Simulation summary

formula	symmetry	case	theory	remark	result
AgCu8	No. 139	Mg atom occupying an Ag lattice site (Mg_Ag), 1 in 5	r²SCAN	-	a 2.606 Å; cell length c 32.08 Å; mean dopant-site bond length (CN = 12) 2.694 Å; relative change in mean atomic volume -0.170 %
Hf2Ni2Si3	No. 11	-	r²SCAN	-	a 3.825 Å; cell parameter along the b axis 6.374 Å; cell length c 8.440 Å
SrCuCrAs2	No. 119	-	PBEsol+DMFT	-	maximum long-time d-shell magnetic moment in the paramagnetic phase 3.129 μ_B; maximum short-time (τ = 0) d-shell moment 3.492 μ_B
orthorhombic FeS2 (100) surface	-	6.6 Å film	r²SCAN	-	average nearest-neighbour interatomic distance 2.118 Å; slab thickness d between the centres of the outermost atoms 6.140 Å; shortest interatomic distance 2.090 Å
La2ScRh4Ge3	No. 21	Bi atom occupying a Ge lattice site (Bi_Ge) (8-fold site), 1 in 9	GGA-PBEsol	-	density of states within about 0.4 eV of the Fermi energy 0.588 states/eV per atom
Y3MnAlS7	P63	As substituting for S (site 3 of 3), 1 in 14	r²SCAN	not the ground state	calculated width of the largest electronic gap close to E_F 0.397 eV; calculated E_gap (HOMO-LUMO) 0.397 eV
Cu2GaBS4	Ama2	-	r²SCAN	-	calculated electronic band gap 0.22 eV
In2Sb4Te9	No. 8	two-dimensional structure, 1 layer	r2SCAN+D3(BJ)	-	energy of cleavage 0.34 J/m2
HfPd6Zn5	Cmmm	(010) surface, 18.1 Å film	HSE	-	density of states within about 0.2 eV of the Fermi energy 0.352 states/eV per atom
IrPtNi3Al5	No. 99	-	SevenNet-0 (machine-learned potential)	without LO-TO splitting	highest optical phonon frequency at Γ 340 cm-1
TiS2	No. 160	two-dimensional structure, 2 layers	rev-vdW-DF2	-	calculated min. direct gap 0.775 eV
UCu2As2 (11-20) surface	No. 164	4.0 Å film	HSE12s	doubtful: it includes the strain energy of another functional's geometry	surface energy per unit area 0.83 J/m2
RbNbCl6	R-3	-	TASK	doubtful	average electron effective mass 3.82 m_0
Mn2FeAl3	No. 123	Pb atom occupying an Al lattice site (Pb_Al) (13-fold site), 1 in 12	r²SCAN	-	a 2.877 Å; cell length c 9.820 Å; mean dopant-site bond length (CN = 13) 2.756 Å; relative change in mean atomic volume 4.319 %
BiSeBr	No. 156	two-dimensional structure, 4 layers	sX-LDA	doubtful	conduction band minimum below the vacuum level 4.81 eV
TiPt5 (100) surface	No. 65	9.7 Å film	HSE	-	E_vac − E_F 5.09 eV
CaCuAl (100) surface	No. 139	6.5 Å film	optB88-vdW	doubtful	E_vac − E_F 3.46 eV
CsLi2BiBr6 (11-20) surface	No. 148	6.9 Å film	HISS	-	valence band maximum below the vacuum level 7.76 eV
Mg2SiO4	No. 36	Cr atom occupying a Si lattice site (Cr_Si), 1 in 6	r²SCAN	-	cell spin magnetic moment 2 μ_B
NaHClBr	No. 8	Te atom occupying a Br lattice site (Te_Br), 1 in 9	GGA-PBEsol	-	calculated width of the largest electronic gap close to E_F 2.800 eV; calculated E_gap (HOMO-LUMO) 0.593 eV
Ti3Zn2N	No. 213	-	PET-MAD-S 1.6 (machine-learned potential)	-	atomic volume 13.1 Å³/atom
W2MoGe3Si3 (110) surface	No. 107	9.2 Å film	r²SCAN	-	surface energy per unit area 2.03 J/m2
TaPtSe5	No. 63	-	rev-vdW-DF2	-	atomic volume 22.7 Å³/atom
Ti3Te (111) surface	No. 221	7.1 Å film	mBEEF	-	E_vac − E_F 3.83 eV